Simulation summary

[PBE0] AlBP₂ in Pmn2₁: calculated band gap Eg = 1.98 eV
[HSEsol+SOC] rhodium aluminide in P4mm: calculated band gap Eg = 0.00 eV
[HSE06] K₂PdSe₂ in Cmc2₁: electron effective mass = 0.61 m_0
[HSE12s] RuRhGa2 in P4/mmm, on the lattice of RuRhAl2: calculated band gap Eg = 0.00 eV